corundum (alumina), germanium atom occupying an aluminum lattice site neighboring a calcium atom occupying an aluminum lattice site, charge +1, spin 1/2, about C1 symmetry, nucleus: Al with 6 O at 1.80 to 2.18 Å, 2.18 Å from the atom with the most spin by DD-PBE0 on HSE06 geometries (remark: the isotropic part lacks core polarization) => ²⁷Al Fermi contact coupling A_iso -26.0 MHz, axial part b of the aluminum-27 hyperfine interaction (A∥ = A_iso + 2b) 0.56 MHz
wurtzite aluminum nitride (No. 186), lithium atom occupying an aluminum lattice site neighboring a carbon atom occupying a nitrogen lattice site, charge 0, spin 1/2, about Cs symmetry, nucleus: Al with 3 N at 1.84 to 2.01 Å, 1 C at 1.90 Å and 2 Al at 2.53 Å, 1.9 Å from the atom with the most spin by r²SCAN on HSE06 geometries (remark: this charge is never the stable one; the isotropic part lacks core polarization) => ²⁷Al Fermi contact coupling A_iso -35.5 MHz, axial part b of the aluminum-27 hyperfine interaction (A∥ = A_iso + 2b) -0.64 MHz